crystal & symmetry & method & E_f [eV/atom] \\
\hline
PbCd5Ti7O20 & P1, #1 & LDA & -2.61 \\
Ti4B4CN & R-3m, #166 & r2SCAN & -1.21 \\